Simulation summary

Formula & Space group & Case & expt. & Method & Remark & Surface energy γ [J/m^2] \\
\hline
Si$_{4}$TiV(110) slab & F222, orthorhombic & 4.1 Å thick layer & - & DFT (PBE) & - & 1.85 \\
AlO$_{4}$P(100) slab & I$\bar{4}$, tetragonal & 5.1 Å thick layer & - & DFT (PBEsol) & - & 0.55 \\
GeNi$_{2}$(10$\bar{1}$0) slab & P6$_{3}$/mmc, hexagonal & 10.5 Å thick layer & - & PET-OMat-S (machine-learned potential) & - & 1.60 \\
In$_{2}$SeTe(110) slab & P4/mmm, tetragonal & 9.2 Å thick layer & - & AM05 & doubtful: it includes the strain energy of another functional's geometry & 0.22 \\
rock-salt CTa(110) slab & - & 7.9 Å thick layer & CTa (phase not stated): mean surface energy 1.29 J/m² (1373 K) & DFT (PBEsol) & doubtful: it includes the strain energy of another functional's geometry & 3.67 \\
GeN$_{2}$Zn(11$\bar{2}$0) slab & R3m, rhombohedral & 4.8 Å thick layer & - & DFT (LDA) & doubtful: it includes the strain energy of another functional's geometry & 1.77 \\
HfZr2N3 & P-3m1 & (10-10) surface, 8.3 Å film & - & WC & doubtful: it includes the strain energy of another functional's geometry & 2.94 \\
BGaN$_{2}$(11$\bar{2}$0) slab & P3m1, trigonal & 7.2 Å thick layer & - & PET-OMat-S (machine-learned potential) & - & 0.51 \\
γ-O$_{7}$Si$_{2}$Y$_{2}$(010) slab & P2$_{1}$/c, monoclinic & 10.8 Å thick layer & - & rev-vdW-DF2 & doubtful: it includes the strain energy of another functional's geometry & 1.22 \\
Cd$_{2}$IP(11$\bar{2}$0) slab & P3m1, trigonal & 6.5 Å thick layer & - & PET-MAD-S 1.6 (machine-learned potential) & - & 0.31 \\
GeNi$_{2}$Si(001) slab & P2$_{1}$, monoclinic & 9.2 Å thick layer & - & DFT (PBEsol) & - & 0.97 \\
hcp Rh(0001) slab & P6$_{3}$/mmc, hexagonal & 19.5 Å thick layer & - & DFT (LDA) & doubtful: it includes the strain energy of another functional's geometry & 2.58 \\